Simulation summary

Crystal; Symmetry; System; Functional; Remark; Vacuum work function [eV]; experimental value
WSi2 (tungsten silicide); I4/mmm, No. 139; (001) surface, outer planes as cut: Si/Si/W/Si at depths of 0.0/1.3/2.6/3.9 Å, axes: 3.2 × 3.2 × 7.9 Å; RPBE//rev-vdW-DF2; not checked against measurements; 5.1; WSi2 (I4/mmm): work function = 4.7 eV (300 K)
Cu3Sn surface alloy on Cu(111), confined to the top layer; -; -; RPBE; the added element's arrangement is assumed; 4.3; -